Calculated properties

Calculations on gaseous SnH(py) (name: hydrido(pyridine)tin) with ωB97M-V//ωB97X-D3(BJ) (remark: not checked against measurements) yield an adiabatic IP of 5.63 eV.
With harmonic transition-state theory on r2SCAN+rVV10//rev-vdW-DF2, we obtain for the reaction Ir(EtCp)(cod)* → Ir(cyclo[CCH2CH2CHCHCH2CH2CH])(EtCp)* + H* on Ir(111) precovered with 1.2 (EtCp) per nm² (1.61 nm² cell, cod: 1,5-cyclooctadiene) (remark: the same calculation in rev-vdW-DF2 missed its lab check on clean surfaces' barriers; may be too fast, as any rise to the separated fragments isn't counted) a log10 of the rate constant of the forward reaction in s⁻¹ at 200 °C of 7.5, a log10 of the rate constant of the forward reaction in s⁻¹ at 300 °C of 8.4 and a log10 of the rate constant of the forward reaction in s⁻¹ at 400 °C of 9.1.
Calculations on gaseous Ti(NH2)3(NMe2) (name: triamido(dimethylamido)titanium) with B2GP-PLYP-D3(BJ)//ωB97X-D3(BJ) (remark: not checked against measurements) yield a VIE of 8.16 eV, an adiabatic IP of 7.17 eV, an electron affinity E(optimized neutral) − E(optimized anion) of 0.07 eV and an anion vertical detachment energy of 0.60 eV.
Calculations on Si2Cl6 adsorbed on a-Si3N4 with 4.3 NH2/nm² and 4.3 NH/nm² (1.16 nm² supercell) with optB88-vdW//r2SCAN+rVV10 (remark: not checked against measurements; includes a surface proton's move; one patch of a glass that a learned potential made; the slab has a lower form) yield a molecular E_ads, negative for exothermic adsorption of -1.36 eV.